DFT results

| crystal | space group | case | theory | electronic DOS in a window of about ±0.2 eV centered on the Fermi energy [states/eV per atom] |
|---|---|---|---|---|
| La2Ni3Si2 | C2/m | (001) surface, 11.9 Å film | r2SCAN+rVV10 | 0.661 |